[r²SCAN] MoSi7C8 in P3m1: energy of formation = -0.21 eV per atom
[PBEsol+DMFT] VWO5 in C2/c: largest lasting moment of a d shell in the paramagnet = 0.293 μB, largest instantaneous moment of a d shell = 1.526 μB, mass enhancement of the quasiparticles = 1.190